Simulation summary

gas-phase silylation reaction Pt(CH2CHCH2)2 + Si2H6 → Pt(CH2CHCH2)(SiH3) + SiH3CH2CHCH2 by transition-state theory with Eckart tunneling on PBE0-D3(BJ)//ωB97X-D3(BJ) (remark: not checked against measurements; the pair may be trapped as a complex) => log₁₀ of the rate coefficient in cm³ molecule⁻¹ s⁻¹ at 100 °C in the high-pressure limit -20.3, log₁₀ of the rate coefficient in cm³ molecule⁻¹ s⁻¹ at 200 °C in the high-pressure limit -19.1, log₁₀ of the rate coefficient in cm³ molecule⁻¹ s⁻¹ at 300 °C in the high-pressure limit -18.3, log₁₀ of the rate coefficient in cm³ molecule⁻¹ s⁻¹ at 400 °C in the high-pressure limit -17.7
InGaZnO4 quenched into the amorphous state at 270 K ps⁻¹, 24 Zn atoms, defect-free, quenched sample 7 by r2SCAN (remark: not checked against measurements; a learned potential made the glass) => std dev of initial-state ΔBE(Zn 1s) over atomic sites 0.19 eV, most negative Zn 1s core-level binding-energy shift from the average (initial-state approximation) -0.34 eV, highest initial-state Zn 1s core-level shift (CLS) with respect to the atoms' mean binding energy 0.41 eV
one K atom on free-standing monolayer 1H-TaS2 with one S vacancy in the upper face by r2SCAN+rVV10 on rev-vdW-DF2 geometries (remark: not checked against measurements; noisy, as this method makes the sheet falsely magnetic) => activation energy for passing through the sheet from above, starting from the landing site 6.84 eV, through-layer migration barrier for an atom landing on the lower face, relative to its landing site 6.91 eV
IM2 (aqueous Ge–Si cleavage by HF2⁻, Ge(SiH3)(OH)2-SiH3 cluster model of SiGe), 3 further explicit waters, etchant at 1 mol/L, associative path; at this point: with the bond broken and a new group on the center by B3LYP-D4/C-PCM => d(Ge–Si) for the bond to the leaving group 3.944 Å, new-bond length d(Ge–F) 1.791 Å, new bond–leaving group bond angle 148 degrees
silicon (Fd-3m), in shear on (111) along [11-2], other stresses relaxed by r2SCAN (remark: on a coarse k-mesh that may miss the band edges) => Eg at the highest stress reached with r2SCAN 0.00 eV
MoSi2, (310) surface, C11b structure, unreconstructed, vicinal to (110) by r2SCAN+rVV10 on rescaled PBEsol geometries (remark: not checked against measurements) => work function φ 4.65 eV
gaseous CoBr(CO), name: bromo(carbonyl)cobalt by B2GP-PLYP-D3(BJ)//ωB97X-D3(BJ) (remark: not checked against measurements) => vertical ionization potential 9.61 eV, AIE 9.20 eV, electron affinity (vertical) 0.81 eV, electron affinity E(optimized neutral) − E(optimized anion) 1.29 eV, anion VDE 1.44 eV
reaction ScCp2Cl* + Al* → ScCp2* + AlCl* on Al/Sc-terminated Al3Sc(111) by rev-vdW-DF2 => d(Sc–Cl) at the transition state for the bond being cleaved 4.34 Å, transition-state Cl–Al distance for the bond being formed 2.79 Å, magnitude of the TS imaginary frequency with the slab atoms held fixed 60 cm-1, Bader charge on the adsorbate in the transition state (net) -0.17 e, ΔE_ZPE‡ for the forward reaction -0.05 eV